Compound & System & Functional & Remark & Result \\
\hline
pristine Ru(0001) & reaction [C5H7O2]* + Ru(chd)(CO)3 → [C5H7O2]Ru(chd)(CO)2* + CO (Ru(chd)(CO)3 = tricarbonyl(1,3-cyclohexadiene)ruthenium) at a full inhibitor layer of acetylacetone (enol) (bound by Hacac → C5H7O2* + ½ H2; 2.5 per nm²), in-plane cell area 1.57 nm² & r2SCAN+rVV10 & not checked against measurements & energy of the adsorbed products relative to the separated reactants 0.60 eV; E(separated products) − E(separated reactants) 0.82 eV \\
reaction Rh(acac)* + H* → Rh* + Hacac* on Rh(111) & Hacac: acetylacetone (enol), acac: acetylacetonate & r2SCAN+rVV10//rev-vdW-DF2 & this method puts whole depositions too far uphill; the slab's lower magnetic state isn't used & reaction energy for separately adsorbed reactants and products 0.26 eV \\
Cl-passivated Si(001)-(2×1) with +1.5% biaxial in-plane strain & reaction Ge (second layer) + Si (top layer) → Ge (top layer) + Si (second layer) (direct exchange between the top two layers; the two bonded atoms swap places directly, with no adatom or vacancy to help), in-plane supercell area 2.44 nm² & HSE06-D3(BJ)//r2SCAN+rVV10 & not checked against measurements & net energy change on reaction, ΔE 0.33 eV \\
CCHCHCHCHC* + O* → CCHCHCHCC* + OH* step on the (111) surface of Ir & - & RPBE//rev-vdW-DF2 & not checked against measurements & reaction energy for separately adsorbed reactants and products 0.32 eV \\
surface reaction MoO(C2H4)Cl2_ads → MoOCl2_ads + C2H4_ads over Mo(110) & - & optB88-vdW//rev-vdW-DF2 & this method puts whole depositions too far uphill & reaction energy for separately adsorbed reactants and products -0.16 eV \\
amorphous SiO2 with 4.1 OH per nm² & reaction [C5H9O2]* + MoCl5 → Cl* + [C5H9O2]MoCl4 at a full inhibitor layer of pivalic acid (bound by tBuCOOH + OH* → C5H9O2* + H2O; 2.8 per nm²), 1.45 nm² cell & HSE06-D3(BJ)//r2SCAN+rVV10 & not checked against measurements; one patch of a glass that a learned potential made; the slab has a lower form & energy of the adsorbed products relative to the separated reactants -0.76 eV; E(separated products) − E(separated reactants) -0.07 eV \\
bare Cu(111) & reaction Si(nBu)(OH)3 → Si(nBu)(OH)2* + OH* (Si(nBu)(OH)3 = butyltrihydroxysilane), 0.88 nm² cell & optB88-vdW//r2SCAN+rVV10 & not checked against measurements & reaction energy from the separated reactants to the adsorbed products, with the surface annealed 0.10 eV \\
amorphous Al2O3 with 7.2 OH per nm² & reaction MeSH → SMe* + H* (by S-H scission; MeSH = methanethiol), 1.11 nm² cell & rev-vdW-DF2//r2SCAN+rVV10 & not checked against measurements; one patch of a glass that a learned potential made; the slab has a lower form & energy of the adsorbed products relative to the separated reactants -0.37 eV \\
dissociation of SiCl2F* into SiClF* and Cl* on Si-terminated hexagonal MoSi2(10-11) & - & optB88-vdW//rev-vdW-DF2 & not checked against measurements & reaction energy for separately adsorbed reactants and products -0.66 eV \\
the reaction H2O* + O* → 2 OH* on Co/Si-terminated CoSi(100) & - & optB88-vdW//rev-vdW-DF2 & not checked against measurements & reaction energy for separately adsorbed reactants and products -0.56 eV \\
silicon (100) surface, 2×1 dimer reconstruction, with one hydrogen atom on each dimer atom & reaction Hacac → C5H8O2* (in which the surface's Si-Si bond parts; Hacac = acetylacetone (enol)), in-plane cell area 1.18 nm² & optB88-vdW//r2SCAN+rVV10 & not checked against measurements & energy of the adsorbed products relative to the separated reactants -0.79 eV \\
hydrogenated amorphous silicon carbonitride (SiCN:H) with 39% H (modelled as Si36N22C28H54) & reaction Si-H + H2O → Si-OH + H2 of one molecule with one Si-H bond, mean over 3 typical bonds & rev-vdW-DF2 on r2SCAN+rVV10 geometries & the same calculation in r2SCAN+rVV10 missed its lab check on reaction energies; the glass is a bond-switching model & ΔEr (free gas + empty glass → reacted glass + free gaseous byproduct, < 0 if favorable) -0.95 eV \\
hydroxylated m-ZrO2(-111) with 4.5 × 10¹⁴ bridging OH/cm² & reaction O-H* + Hf(NMe2)4 → O-Hf(NMe2)3* + HNMe2 (Hf(NMe2)4 = tetrakis(dimethylamido)hafnium) at a full inhibitor layer of butanal (bound by butanal + H* → C4H9O*; 3.0 per nm²), in-plane cell area 1.33 nm² & ωB97M-V//r2SCAN+rVV10 & not checked against measurements; the separated products may be too high & E(separated products) − E(separated reactants) -1.11 eV \\
*SiH3N(CH3)2 → *N(CH3)2 + *SiH3 on the Si-terminated (111) facet of NiSi2 & - & r2SCAN+rVV10//rev-vdW-DF2 & not checked against measurements & reaction energy for separately adsorbed reactants and products -0.55 eV \\
the reaction C2H2* → CHC* + H* on W(110) & - & r2SCAN+rVV10//rev-vdW-DF2 & not checked against measurements & reaction energy for separately adsorbed reactants and products -0.11 eV \\
a-HfO2 slab with 6.7 surface OH per nm² & reaction O-H* + HfCp2Me2 → O-Hf(C5H5)2Me* + CH4 (HfCp2Me2 = bis(cyclopentadienyl)dimethylhafnium) at a full inhibitor layer of acetylacetone (enol) (bound by Hacac + OH* → C5H7O2* + H2O; 3.3 per nm²), in-plane cell area 1.19 nm² & rev-vdW-DF2//r2SCAN+rVV10 & not checked against measurements; a surface atom is drawn up, over an unknown barrier; one patch of a glass that a learned potential made & E(separated products) − E(separated reactants) -0.28 eV \\